HSE06 gives Te-site P complexed with H in an interstitial position in TeZn (in its lowest form at each charge) (remark: not checked against measurements) a change in defect formation energy at -1.5% volumetric strain under hydrostatic deformation, charge state 0 of -17 meV, a change in defect formation energy at +1.5% volumetric strain under hydrostatic deformation, charge state 0 of 14 meV, a change in defect formation energy at -2% biaxial strain in the (001) plane, most favorable orientation, charge state 0 of -28 meV, a change in defect formation energy at +2% biaxial strain in the (001) plane, most favorable orientation, charge state 0 of 12 meV, a strain-induced shift in formation energy for the lowest-energy defect orientation, uniaxial stress along [110], -1% strain, q = 0 of -15 meV and a strain-induced shift in formation energy for the lowest-energy defect orientation, uniaxial stress along [110], +1% strain, q = 0 of -8 meV.

PBEsol gives the band of the O-H stretch of OH bonded to Si (one mode per cell) at the reacting site after the step O-HfCl3* + H2O2 → O-HfCl2(OOH)* + HCl (earlier: HfCl4 binds at O-H and loses Cl as HCl) on α-cristobalite SiO2(101) with 4.9 single silanols per nm² (1.6 nm² cell) (remark: not checked against measurements; the product may have lower forms) an out-of-plane IR intensity per cell of 1.5 km/mol.

r2SCAN + one-dimensional multiphonon theory with HSE06 coupling predicts that La-site C in A-type La₂O₃ (net spin 1 μB at charge -2 and 2 μB at charge -3, in a metastable form at charge -3) (remark: it has rearranged away from the named sites; one charge is never the lowest (negative U); the same atoms are lower as another defect; from an extrapolated curve; such values missed their lab check badly, and real capture can be far faster) has a direct multiphonon electron capture cross-section at 300 K, charge state -2 of 1.5e-19 cm².

PBEsol ΔSCF on r2SCAN+rVV10 geometries gives a surface Ti atom (bonded to 5 N, and to Br of the adsorbate; 0.1 Å below the adsorbate-free surface's top heavy atom; one of 3 alike) beside reacted SiBr4 (split into Br3Si (on Ti) and Br (on Ti)) on clean TiN(100) surface (coverage 0.86 per nm²) (remark: its lab check passed, but had no case like this; other products may be lower) a ΔE_B(Ti 2p3/2) relative to the substrate line of 0.19 eV.

optB88-vdW//rev-vdW-DF2 gives the reaction HCOOH* → HCOO* + H* on Ru(0001) precovered with 2.5 acac per nm² (1.59 nm² cell, acac: acetylacetonate) (remark: not checked against measurements) a reaction energy with each species adsorbed separately of -1.37 eV.

r2SCAN + harmonic transition-state theory gives Ar migration by the interstitial mechanism in ScAl [Pm-3m] (under 1 bar of Ar, as if the solution stayed dilute and no compound formed) (remark: not checked against measurements; the whole cell distorts at a saddle, so it may depend much on the cell's size) a log10 P (permeability in atoms/m/s, T = 100 °C) of -95.3, a log10 P (permeability in atoms/m/s, T = 400 °C) of -45.7 and a log10 P (permeability in atoms/m/s, T = 800 °C) of -22.6.

RPBE//rev-vdW-DF2 gives the surface step NH₃* + Br* → NH₂* + HBr* on the Mo/Si-terminated (110) surface of tetragonal MoSi₂ (remark: not checked against measurements) a reaction energy with each species adsorbed separately of 1.45 eV.

r2SCAN ΔSCF gives an O atom (neighbours Ga at 1.86 Å (which has 4 O), Ga at 1.87 Å (4 O), In at 2.17 Å (5 O); 2.55 Å from the defect) at an O vacancy (charge +2; the missing O was bonded to 3 In and 1 Ga; nearest metals In at 2.0 Å, In at 2.2 Å, Ga at 2.4 Å, In at 2.8 Å and Zn at 3.6 Å) in amorphous InGaZnO₄ with a low mass density of 4.75 g cm⁻³ (remark: not checked against measurements; a learned potential made the glass; includes a lasting rearrangement of the glass; without the cell's charged background, about 0.2 eV higher per unit of positive charge) a ΔE_B(O 1s) with respect to the pristine-film O average of 0.60 eV.

r2SCAN+rVV10 gives an adatom of Pd on free-standing monolayer 1T-HfSe2 (remark: not checked against measurements) a binding energy of the free neutral atom to the sheet (positive if bound) of 3.63 eV.

HSE06 predicts that Co in an interstitial position in cubic O₃Y₂ [Ia3̄] (remark: a lower state may be missing; a charge may not be stable; the carriers may be the host's own; this method missed its lab check) has a max. stable charge state q of 4 e and a lowest stable charge state q of -2 e.

transition-state theory on r2SCAN+rVV10 predicts that the reaction C (second layer) + Si (top layer) → C (top layer) + Si (second layer) (direct exchange between the top two layers; the two bonded atoms swap places directly, with no adatom or vacancy to help) on clean silicon (001) 2×1 surface under an equibiaxial in-plane strain of +1.5% (2.44 nm² cell) (remark: not checked against measurements; the reference surface relaxed to a lower form) has a log10(k/s⁻¹) at 400 °C of 1.9, a log10(k/s⁻¹) at 600 °C of 4.5, a log10(k/s⁻¹) at 800 °C of 6.1 and a log10(k/s⁻¹) at 1000 °C of 7.3.

HSE06-D3(BJ)//r2SCAN+rVV10 with a ωB97M-V cluster correction predicts that the reaction CH3(g) + H* → CH4(g) (abstraction by a radical) at a surface Si atom on H-covered Si(111) (1.15 nm² cell) (remark: r2SCAN+rVV10 missed its lab check on barriers) has a forward reaction barrier from the adsorbed state of 0.15 eV, a transition state energy with respect to the isolated reactants of 0.05 eV, a backward barrier from the adsorbed products of 1.39 eV and an effective energy barrier including the desorption step (largest climb from any state to any later state) of 0.15 eV.

r2SCAN+rVV10 predicts that the reaction Zr(acnac)* + F* + Hacnac(g) → Zr(acnac)2* + HF(g) (acnac = 4-iminopent-2-en-2-olate) at the added Zr atom (originally bonded to 6 F) on β-ZrF₄(100) with one extra ZrF₄ unit (1.54 nm² cell) (remark: not checked against measurements) has a ligand uptake energy (negative = exothermic) of -0.56 eV.

r2SCAN+rVV10//rev-vdW-DF2 gives MoO₂Cl₂* → MoOCl₂* + O* on Mo(321) already carrying 7.2 × 10¹⁴ Cl adatoms/cm² (1.11 nm² cell) (remark: the same calculation in rev-vdW-DF2 missed its lab check on clean surfaces' barriers; the layer rearranges into a higher form than its reference, and a lower one may exist) an activation energy from the adsorbed reactant of 0.49 eV, a TS energy vs. gas-phase reactant of -3.43 eV and a change in apparent activation energy relative to the clean surface, both measured from the gas phase of 3.13 eV.

PBEsol on HSE06 geometries predicts that Hf on Al's site next to a vacancy of Al in θ-Al2O3 [C2/m] (charge +1, spin 3/2, on the Al site with 4 O at a mean 1.77 Å and the Al site with 4 O at a mean 1.77 Å, about Cs symmetry, nucleus: Al with 6 O at 1.87 to 2.00 Å, 1.89 Å from the atom with the most spin, mean of 2 alike) (remark: the ground state is unsure) has a ²⁷Al quadrupolar coupling constant of 3.47 MHz and a net unpaired spin inside the atomic Voronoi polyhedron of -0.005 electrons.

HSE06 predicts that a regular Si-Si bond with added 2 F near the interface of SiO2 on relaxed Si0.5Ge0.5(001) (0.7 Å into the Si0.5Ge0.5 from interface 2) (remark: one site in one model; not checked against measurements) has a binding energy of 2 F relative to free atoms (positive = bound), in charge state 0 before and after of 9.07 eV, a binding energy w.r.t. 2 gas-phase F atoms (positive when bound), Fermi level at the valence band edge of Si₀.₅Ge₀.₅ of 9.07 eV, a binding energy relative to 2 free F atoms (positive if bound), Fermi level at mid-gap of Si₀.₅Ge₀.₅ of 9.07 eV and a binding energy relative to 2 free F atoms (positive if bound), Fermi level at the CBM of Si₀.₅Ge₀.₅ of 9.07 eV.